Crystal & Symmetry & Theory & Result \\
\hline
Hf2FePt9 & P4/mmm, No. 123 & r2SCAN & 5d-projected local density of states at the Fermi level per eV per hafnium atom 0.063; 3d-projected local density of states at the Fermi level per eV per iron atom 0.27; 5d-projected local density of states at the Fermi level per eV per platinum atom 0.38 \\
C15 MgZn2 & Fd-3m, No. 227 & r2SCAN & 3d-projected local density of states at the Fermi level per eV per zinc atom 0.005 \\
Nb3Mn8Si & P3m1, No. 156 & r2SCAN & 4d-projected local density of states at the Fermi level per eV per niobium atom 0.86; 3d-projected local density of states at the Fermi level per eV per manganese atom 0.65; 3p-projected local density of states at the Fermi level per eV per silicon atom 0.16 \\
Y12Co6Te & Im-3, No. 204 & r2SCAN & 4d-projected local density of states at the Fermi level per eV per yttrium atom 0.54; 3d-projected local density of states at the Fermi level per eV per cobalt atom 0.43; 5s-projected local density of states at the Fermi level per eV per tellurium atom 0.028; 5p-projected local density of states at the Fermi level per eV per tellurium atom 0.13 \\
UB12 & Fm-3m, No. 225 & r2SCAN & 6d-projected local density of states at the Fermi level per eV per uranium atom 0.10; 5f-projected local density of states at the Fermi level per eV per uranium atom 2.03; 2p-projected local density of states at the Fermi level per eV per boron atom 0.083 \\
Mo3Re2C & P4132, No. 213 & r2SCAN & 4d-projected local density of states at the Fermi level per eV per molybdenum atom 0.93; 5d-projected local density of states at the Fermi level per eV per rhenium atom 0.80; 2p-projected local density of states at the Fermi level per eV per carbon atom 0.11 \\
BaPd4As3 & P4/mmm, No. 123 & r2SCAN & 5d-projected local density of states at the Fermi level per eV per barium atom 0.31; 4d-projected local density of states at the Fermi level per eV per palladium atom 0.42; 4s-projected local density of states at the Fermi level per eV per arsenic atom 0.031; 4p-projected local density of states at the Fermi level per eV per arsenic atom 0.60 \\
HfSnS2 & R-3m & r2SCAN & 5d-projected local density of states at the Fermi level per eV per hafnium atom 0.90; 5s-projected local density of states at the Fermi level per eV per tin atom 0.069; 5p-projected local density of states at the Fermi level per eV per tin atom 0.56; 3p-projected local density of states at the Fermi level per eV per sulfur atom 0.10 \\
Pd7GaAs2Te2 & I4/mmm, No. 139 & r2SCAN & 4d-projected local density of states at the Fermi level per eV per palladium atom 0.15; 4s-projected local density of states at the Fermi level per eV per gallium atom 0.057; 4p-projected local density of states at the Fermi level per eV per gallium atom 0.18; 4s-projected local density of states at the Fermi level per eV per arsenic atom 0.014; 4p-projected local density of states at the Fermi level per eV per arsenic atom 0.36; 5s-projected local density of states at the Fermi level per eV per tellurium atom 0.024 \\
PtIr2Te6 & C2/m, No. 12 & r²SCAN+rVV10 & 5d-projected local density of states at the Fermi level per eV per platinum atom 0.37; 5d-projected local density of states at the Fermi level per eV per iridium atom 0.29; 5s-projected local density of states at the Fermi level per eV per tellurium atom 0.037; 5p-projected local density of states at the Fermi level per eV per tellurium atom 0.27 \\
Ag3Al4 & R-3m, No. 166 & r2SCAN & 4d-projected local density of states at the Fermi level per eV per silver atom 0.048; 3p-projected local density of states at the Fermi level per eV per aluminum atom 0.27 \\
Ba2Mg3Ga2 & C2/m, No. 12 & r2SCAN & 5d-projected local density of states at the Fermi level per eV per barium atom 0.74; 4s-projected local density of states at the Fermi level per eV per gallium atom 0.047; 4p-projected local density of states at the Fermi level per eV per gallium atom 0.63 \\
YMgAgAl & F-43m, No. 216 & r2SCAN & 4d-projected local density of states at the Fermi level per eV per yttrium atom 0.61; 4d-projected local density of states at the Fermi level per eV per silver atom 0.045; 3p-projected local density of states at the Fermi level per eV per aluminum atom 0.37 \\
Y5ZnIn4 & P4/mmm, No. 123 & r2SCAN & 4d-projected local density of states at the Fermi level per eV per yttrium atom 0.60; 3d-projected local density of states at the Fermi level per eV per zinc atom 0.008; 5s-projected local density of states at the Fermi level per eV per indium atom 0.035; 5p-projected local density of states at the Fermi level per eV per indium atom 0.16 \\
HfZrGa & Fmmm, No. 69 & r2SCAN & 5d-projected local density of states at the Fermi level per eV per hafnium atom 1.07; 4d-projected local density of states at the Fermi level per eV per zirconium atom 0.85; 4s-projected local density of states at the Fermi level per eV per gallium atom 0.019; 4p-projected local density of states at the Fermi level per eV per gallium atom 0.31 \\
Ca2Zn4InGe3 & P-4m2, No. 115 & r2SCAN & 3d-projected local density of states at the Fermi level per eV per calcium atom 0.18; 3d-projected local density of states at the Fermi level per eV per zinc atom 0.010; 5s-projected local density of states at the Fermi level per eV per indium atom 0.088; 5p-projected local density of states at the Fermi level per eV per indium atom 0.27; 4s-projected local density of states at the Fermi level per eV per germanium atom 0.028; 4p-projected local density of states at the Fermi level per eV per germanium atom 0.26 \\
HfPtGe & Pnma, No. 62 & r2SCAN & 5d-projected local density of states at the Fermi level per eV per hafnium atom 0.092; 5d-projected local density of states at the Fermi level per eV per platinum atom 0.032; 4s-projected local density of states at the Fermi level per eV per germanium atom 0.001; 4p-projected local density of states at the Fermi level per eV per germanium atom 0.017 \\
Y3RhPd2Sn3 & P-62m, No. 189 & r2SCAN & 4d-projected local density of states at the Fermi level per eV per yttrium atom 0.52; 4d-projected local density of states at the Fermi level per eV per rhodium atom 0.22; 4d-projected local density of states at the Fermi level per eV per palladium atom 0.11; 5s-projected local density of states at the Fermi level per eV per tin atom 0.013; 5p-projected local density of states at the Fermi level per eV per tin atom 0.29 \\
BaRh2Si2 & I4/mmm, No. 139 & r2SCAN & 5d-projected local density of states at the Fermi level per eV per barium atom 0.21; 4d-projected local density of states at the Fermi level per eV per rhodium atom 0.18; 3p-projected local density of states at the Fermi level per eV per silicon atom 0.21 \\
Hf3Ti3CoTe2 & P-62m & r2SCAN & 5d-projected local density of states at the Fermi level per eV per hafnium atom 0.55; 3d-projected local density of states at the Fermi level per eV per titanium atom 1.03; 3d-projected local density of states at the Fermi level per eV per cobalt atom 0.45; 5s-projected local density of states at the Fermi level per eV per tellurium atom 0.007; 5p-projected local density of states at the Fermi level per eV per tellurium atom 0.030 \\
BaYCoMnO5 & Cm, No. 8 & r²SCAN+U & 5d-projected local density of states at the Fermi level per eV per barium atom 0.003; 4d-projected local density of states at the Fermi level per eV per yttrium atom 0.009; 3d-projected local density of states at the Fermi level per eV per cobalt atom 0.12; 3d-projected local density of states at the Fermi level per eV per manganese atom 0.37; 2p-projected local density of states at the Fermi level per eV per oxygen atom 0.080 \\
Sc3Pd4Ga & P4/mmm, No. 123 & r2SCAN & 3d-projected local density of states at the Fermi level per eV per scandium atom 0.64; 4d-projected local density of states at the Fermi level per eV per palladium atom 0.20; 4s-projected local density of states at the Fermi level per eV per gallium atom 0.077; 4p-projected local density of states at the Fermi level per eV per gallium atom 0.48 \\
LaCu4GeP2 & P4/nmm, No. 129 & r2SCAN & 5d-projected local density of states at the Fermi level per eV per lanthanum atom 0.28; 4f-projected local density of states at the Fermi level per eV per lanthanum atom 0.14; 3d-projected local density of states at the Fermi level per eV per copper atom 0.11; 4s-projected local density of states at the Fermi level per eV per germanium atom 0.032; 4p-projected local density of states at the Fermi level per eV per germanium atom 0.58; 3p-projected local density of states at the Fermi level per eV per phosphorus atom 0.18 \\
TiNb4Te8 & P63/mmc & r²SCAN+rVV10 & 3d-projected local density of states at the Fermi level per eV per titanium atom 0.65; 4d-projected local density of states at the Fermi level per eV per niobium atom 0.71; 5s-projected local density of states at the Fermi level per eV per tellurium atom 0.008; 5p-projected local density of states at the Fermi level per eV per tellurium atom 0.10 \\